Calculated properties

Calculations on a chlorine substitutional on arsenic (Cl_As) in zinc blende GaAs (q = +2, defect density 1×10²⁰ cm⁻³, without phonon-carrier scattering) with r2SCAN + T-matrix and Boltzmann transport (remark: this method missed its lab check on dopants that give free carriers; rough, as a distortion around the defect is nearly unstable) yield a lattice thermal conductivity at 300 K (with only the defect's mass change) of 39.1 W/(m K).
Calculations on a fluorine substitutional on oxygen (F_O) in rhombohedral ZnInGaO₄ (space group R3m) (ordered cell, site: O (nearest neighbors 1 Ga, 3 Zn), charge state: +1, defect conc.: 1e20 cm^-3, carrier scattering excluded, directional avg.) with PBEsol (partly with r2SCAN force constants) + T-matrix and Boltzmann transport (remark: the same calculation in r2SCAN missed its lab check on dopants that give free carriers; the defect's scattering is probably a little low; the real, disordered material conducts heat much less well) yield a lattice thermal conductivity at 300 K (with only the defect's force-constant change) of 20.2 W/(m K).
Calculations on a tantalum substitutional on indium (Ta_In) in bixbyite In₂O₃ (space group Ia3̄) (indium site of C2 point symmetry, charge q = +2, scattering from mobile carriers omitted, [defect] = 1 × 10²⁶ m⁻³) with PBEsol (partly with r2SCAN force constants) + T-matrix and Boltzmann transport (remark: the same calculation in r2SCAN missed its lab check on dopants that give free carriers; the defect's scattering is probably a little low) yield a lattice thermal conductivity at 300 K (free paths limited by boundaries to 20 nm) of 3.30 W/(m K), a lattice thermal conductivity at 300 K (free paths limited by boundaries to 100 nm) of 5.41 W/(m K) and a lattice thermal conductivity at 300 K (free paths limited by boundaries to 1000 nm) of 9.07 W/(m K).
With r2SCAN + T-matrix and Boltzmann transport, we obtain for a zirconium substitutional on magnesium (Zr_Mg) in rock salt MgO (q = +2, defect density 1×10²⁰ cm⁻³, without phonon-carrier scattering) (remark: this method missed its lab check on dopants that give free carriers; the defect's scattering is probably a little low) a lattice thermal conductivity at 300 K (with only the defect's force-constant change) of 45.6 W/(m K).
With r2SCAN + Boltzmann transport (3- and 4-phonon scattering), we obtain for alpha-Ga₂O₃ (space group R3̄c) (directionally averaged) (remark: not checked against measurements) a lattice thermal conductivity at 300 K (isotopically pure) of 16.5 W/(m K).
Calculations on Ba on Ga's site in wurtzite GaN (space group P63mc) (charge -1, no free-carrier scattering, 1e20 defects/cm³) with r2SCAN + T-matrix and Boltzmann transport (remark: this method missed its lab check on dopants that give free carriers; the defect's scattering is probably a little low) yield a lattice thermal conductivity at 300 K (perpendicular to c) of 81.0 W/(m K) and a lattice thermal conductivity at 300 K (along c) of 79.4 W/(m K).
With r2SCAN + T-matrix and Boltzmann transport, we obtain for an Er substitutional on C in β-silicon carbide (q = +3, Er relaxed into a vacancy–Er_i-like complex, phonon–electron scattering omitted, n_def = 1 × 10^20 cm^-3) (remark: this method missed its lab check on dopants that give free carriers; the defect's scattering is probably a little low; may not be converged in the phonon mesh) a lattice thermal conductivity at 300 K (free paths limited by boundaries to 20 nm) of 25.3 W/(m K), a lattice thermal conductivity at 300 K (free paths limited by boundaries to 100 nm) of 47.5 W/(m K) and a lattice thermal conductivity at 300 K (free paths limited by boundaries to 1000 nm) of 66.0 W/(m K).
With r2SCAN + T-matrix and Boltzmann transport, we obtain for F on As's site in zinc-blende InAs (space group F-43m) (neutral, F relaxed off the site, like an interstitial beside a vacancy, 1e20 defects/cm³) (remark: this method missed its lab check; the host's gap nearly or wholly closes in this functional; rough, as a distortion around the defect is nearly unstable) a lattice thermal conductivity at 300 K (with only the defect's mass change) of 21.8 W/(m K) and a lattice thermal conductivity at 300 K (with only the defect's force-constant change) of 8.31 W/(m K).